Computed values

1. LiCd2GaTe4 in I-42m: HSE06 hybrid DFT calculated lowest direct bandgap 2.084 eV